Q: What does PBEsol give for the neutral point defect La_Ag (16-fold site) in LaAg5 in #216 (supercell of 24 atoms, under lanthanum-rich conditions)?
A: The defect formation enthalpy ΔHf is 0.45 eV.

Task: estimate the SevenNet-0 (machine-learned potential) result for the neutral point defect Va_Te (5-fold site) in plutonium ditelluride in #129 (supercell of 24 atoms, under tellurium-rich conditions).
Answer: defect formation enthalpy ΔHf 1.56 eV

Q: What does MACE-MPA-0 (machine-learned potential) give for a neutral Fe-on-Nb antisite (site 1 of 5) in Nb14WFe in P4/mmm (32-atom cell, from the pure elements)?
A: The defect formation enthalpy ΔHf is 0.26 eV.

Task: estimate the PBEsol result for a neutral C vacancy (site 6 of 8) in ZrSiC2 in P3m1 (48-atom cell, from the pure elements).
Answer: defect formation enthalpy ΔHf 1.35 eV